First-principles data

ordered NiGe$_{0.125}$Si$_{0.875}$ [P$\bar{1}$, triclinic], fluorine interstitial (F$_\text{i}$); r2SCAN meta-GGA (remark: with the framework broken); binding energy E$_b$ of one inserted F atom: -0.09 eV
CuGe$_{12}$Si$_{16}$P$_3$ [P1, triclinic], fluorine interstitial (F$_\text{i}$); r2SCAN meta-GGA (remark: may include the filling of a band); binding energy E$_b$ of one inserted F atom: 2.37 eV